DFT results

Y3CuGa2Al3 (P-62m, no. 189) | MACE-MPA-0 (machine-learned potential) | enthalpy of formation -0.60 eV atom⁻¹
Na2CaGeBr6 (R3, no. 146), Se-for-Br substitution (site 1 of 2), 1/18 substitution | vdW-DF-C09 | net spin magnetic moment per cell 1 Bohr magnetons | highest spin magnetic moment among all atomic sites 0.272 Bohr magnetons